| Compound | System | Method | Remark | Average high-frequency dielectric constant ε$_∞$ |
|---|---|---|---|---|
| tetragonal (P42/nmc) HfO2 with Gd on 6.25% of the cation sites, Ce on 3.12% of the cation sites and compensating vacancies on 1.56% of the O sites | stress-free, one quasi-random Hf29Gd2CeO63 cell | PBEsol | not checked against measurements; the tetragonal cell is distorted, and is tetragonal only on average; the cell is held, and may deform if free | 5.21 |
| Ti-doped t-HfO$_2$ (P42/nmc, 12.5% Ti on cation sites) | zero stress, one Hf$_{28}$Ti$_4$O$_{64}$ special quasirandom structure (SQS) | PBEsol | not checked against measurements; the tetragonal cell is distorted, and is tetragonal only on average; the cell is held, and may deform if free | 5.34 |
| Ce-doped t-ZrO$_2$ (P42/nmc, 12.5% Ce on cation sites) | epitaxially strained to the (001) plane of the polar phase at +2% biaxial strain, in its own lowest-energy orientation, single Zr$_{28}$Ce$_4$O$_{64}$ SQS | r2SCAN+rVV10 | not checked against measurements; the tetragonal cell is distorted, and is tetragonal only on average | 5.08 |
| tetragonal (P42/nmc) ZrO2 with La on 6.25% of the cation sites and W on 3.12% of the cation sites | stress-free, one quasi-random Zr29La2WO64 cell | r2SCAN+rVV10 | not checked against measurements | 5.09 |
| La-doped t-ZrO$_2$ (P42/nmc) with 6.25% cation substitution, 1.56% charge-compensating and 3.12% uncompensated O vacancies per O site | zero stress, one Zr$_{30}$La$_2$O$_{61}$ special quasirandom structure (SQS) | PBEsol | not checked against measurements | 6.15 |
| titanium-doped HfO$_2$ in the polar Pca2_1 phase, Ti on 6.25% of cation sites | zero stress, one Hf$_{30}$Ti$_2$O$_{64}$ special quasirandom structure (SQS) | r²SCAN | not checked against measurements | 4.84 |
| polar orthorhombic (Pca21) HfO2 with La on 3.12% of the cation sites, Al on 3.12% of the cation sites and compensating vacancies on 1.56% of the O sites | stress-free, one quasi-random Hf30LaAlO63 cell | LDA | not checked against measurements | 5.13 |
| P21/c ZrO$_2$ with 18.8% of the cations replaced by Cr, charge-balanced by O vacancies at 4.69% site concentration | zero stress, one Zr$_{26}$Cr$_6$O$_{61}$ special quasirandom structure (SQS) | PBEsol | not checked against measurements; the gap is narrow, which makes responses unsure | 5.97 |